Q: What does DFT-r2SCAN give for La5Ir2Ag2 (No. 64)?
A: The La 5d partial density of states at the Fermi level per eV per La atom is 1.28, the La 4f partial density of states at the Fermi level per eV per La atom is 0.12, the Ir 5d partial density of states at the Fermi level per eV per Ir atom is 0.24 and the Ag 4d partial density of states at the Fermi level per eV per Ag atom is 0.060.

Q: What does DFT-r2SCAN give for ZrRh3Al2 (No. 123) (remark: metallic, and in good metals electrons carry most of the heat)?
A: The B/G ratio is 2.22, the longitudinal speed of sound is 6.09 km s⁻¹, the transverse wave speed cT is 3.23 km s⁻¹, the mean sound speed is 3.61 km s⁻¹, the Debye temperature θD is 440 K and the theoretical minimum κL is 1.2 W m⁻¹ K⁻¹.